DFT results

| compound | symmetry | functional | calculated band gap with SOC [eV] |
|---|---|---|---|
| CaAg₂Bi₂ | #11 | HSE06 | 0.00 |
| KPu₂Cl₆ | #162 | r²SCAN+rVV10 | 0.00 |
| Ca₄AuN₂ | #63 | HSE06 | 0.00 |
| BaCuTe2 | P4/nmm | r²SCAN+rVV10 | 0.00 |